Q: What does scalar-relativistic r²SCAN give for the isolated neutral Zr–Ru diatomic system (lowest-lying state found, measured from the free-atom dissociation limit) (remark: not checked against measurements)?
A: The V(r = 0.7 Å) is 858.8 eV, the V(r = 0.8 Å) is 514.8 eV and the V(r = 0.9 Å) is 303.1 eV.

Task: estimate the scalar-relativistic CCSD(T) result for the isolated neutral Ne–Na diatomic system (lowest-lying state found, measured from the free-atom dissociation limit) (remark: not checked against measurements).
Answer: V(r = 0.8 Å) 83.84 eV, V(r = 0.9 Å) 56.68 eV, V(r = 1 Å) 35.10 eV, V(r = 1.1 Å) 21.48 eV, V(r = 1.2 Å) 13.16 eV and V(r = 1.3 Å) 8.100 eV

Task: estimate the scalar-relativistic r²SCAN result for an isolated pair of neutral K and Hg atoms (lowest electronic state found, relative to the separate atoms) (remark: not checked against measurements).
Answer: V(r = 1.3 Å) 51.71 eV, V(r = 1.4 Å) 35.80 eV, V(r = 1.5 Å) 25.12 eV, V(r = 1.6 Å) 17.86 eV, V(r = 1.8 Å) 9.385 eV and V(r = 2 Å) 5.132 eV

Q: What does scalar-relativistic CCSD(T) give for an isolated pair of neutral Nb and Os atoms (lowest electronic state found, relative to the separate atoms) (remark: not checked against measurements; lacks spin-orbit coupling, which matters here)?
A: The V(r = 2 Å) is -4.506 eV.

Task: estimate the scalar-relativistic Hartree-Fock result for an isolated neutral Zn–Zn atom pair (lowest-lying state found, measured from the free-atom dissociation limit) (remark: not checked against measurements).
Answer: V(r = 0.25 Å) 9307.9 eV, V(r = 0.3 Å) 6077.8 eV, V(r = 0.35 Å) 4106.7 eV, V(r = 0.4 Å) 2759.9 eV, V(r = 0.45 Å) 1916.4 eV and V(r = 0.5 Å) 1377.7 eV

Task: estimate the scalar-relativistic CCSD(T) result for the isolated neutral F–Mn diatomic system (lowest-lying state found, measured from the free-atom dissociation limit) (remark: not checked against measurements).
Answer: V(r = 1.5 Å) -2.335 eV

Q: What does scalar-relativistic PBE0 give for an isolated pair of neutral Al and P atoms (lowest electronic state found, relative to the separate atoms) (remark: not checked against measurements)?
A: The V(r = 1.5 Å) is 5.586 eV, the V(r = 1.6 Å) is 2.660 eV, the V(r = 1.8 Å) is -0.430 eV and the V(r = 2 Å) is -1.953 eV.

Task: estimate the scalar-relativistic ωB97M-V result for the isolated neutral V–Xe diatomic system (lowest-lying state found, measured from the free-atom dissociation limit) (remark: not checked against measurements).
Answer: V(r = 0.3 Å) 7899.3 eV, V(r = 0.35 Å) 5344.0 eV, V(r = 0.4 Å) 3767.1 eV, V(r = 0.45 Å) 2737.9 eV, V(r = 0.5 Å) 2006.3 eV and V(r = 0.6 Å) 1098.2 eV

Q: What does scalar-relativistic ωB97M-V give for the isolated neutral Si–Hg diatomic system (lowest-lying state found, measured from the free-atom dissociation limit) (remark: not checked against measurements)?
A: The V(r = 0.6 Å) is 906.5 eV, the V(r = 0.7 Å) is 543.2 eV, the V(r = 0.8 Å) is 339.9 eV, the V(r = 0.9 Å) is 213.3 eV, the V(r = 1 Å) is 133.9 eV and the V(r = 1.1 Å) is 84.89 eV.

Task: estimate the scalar-relativistic CCSD(T) result for the isolated neutral Mo–I diatomic system (lowest-lying state found, measured from the free-atom dissociation limit) (remark: not checked against measurements).
Answer: V(r = 0.8 Å) 638.7 eV, V(r = 0.9 Å) 407.2 eV, V(r = 1 Å) 268.6 eV, V(r = 1.1 Å) 179.9 eV, V(r = 1.2 Å) 121.3 eV and V(r = 1.3 Å) 82.11 eV

Q: What does scalar-relativistic MP2 give for an isolated pair of neutral Si and Ti atoms (lowest electronic state found, relative to the separate atoms) (remark: not checked against measurements)?
A: The V(r = 0.15 Å) is 10703.2 eV, the V(r = 0.2 Å) is 6123.0 eV, the V(r = 0.25 Å) is 3879.4 eV, the V(r = 0.3 Å) is 2662.7 eV, the V(r = 0.35 Å) is 1827.4 eV and the V(r = 0.4 Å) is 1278.8 eV.

Task: estimate the scalar-relativistic ωB97M-V result for the isolated neutral As–In diatomic system (lowest-lying state found, measured from the free-atom dissociation limit) (remark: not checked against measurements).
Answer: V(r = 1.3 Å) 45.21 eV, V(r = 1.4 Å) 29.10 eV, V(r = 1.5 Å) 18.62 eV, V(r = 1.6 Å) 11.69 eV, V(r = 1.8 Å) 4.051 eV and V(r = 2 Å) 0.788 eV

Q: What does scalar-relativistic r²SCAN give for the isolated neutral F–Sc diatomic system (lowest-lying state found, measured from the free-atom dissociation limit) (remark: not checked against measurements)?
A: The V(r = 0.125 Å) is 9523.3 eV, the V(r = 0.15 Å) is 6975.4 eV, the V(r = 0.2 Å) is 4044.1 eV, the V(r = 0.25 Å) is 2522.8 eV, the V(r = 0.3 Å) is 1677.5 eV and the V(r = 0.35 Å) is 1179.4 eV.

Task: estimate the scalar-relativistic Hartree-Fock result for the isolated neutral Ca–Zn diatomic system (lowest-lying state found, measured from the free-atom dissociation limit) (remark: not checked against measurements).
Answer: V(r = 0.5 Å) 1120.1 eV, V(r = 0.6 Å) 589.2 eV, V(r = 0.7 Å) 336.7 eV, V(r = 0.8 Å) 207.9 eV, V(r = 0.9 Å) 135.5 eV and V(r = 1 Å) 90.82 eV

Q: What does scalar-relativistic ωB97M-V give for the isolated neutral Cd–La diatomic system (lowest-lying state found, measured from the free-atom dissociation limit) (remark: not checked against measurements)?
A: The V(r = 0.8 Å) is 729.7 eV, the V(r = 0.9 Å) is 457.1 eV, the V(r = 1 Å) is 286.9 eV, the V(r = 1.1 Å) is 183.3 eV, the V(r = 1.2 Å) is 120.2 eV and the V(r = 1.3 Å) is 80.81 eV.

Task: estimate the scalar-relativistic MP2 result for the isolated neutral S–Au diatomic system (lowest-lying state found, measured from the free-atom dissociation limit) (remark: not checked against measurements).
Answer: V(r = 1.6 Å) 4.667 eV, V(r = 1.8 Å) -0.586 eV and V(r = 2 Å) -2.267 eV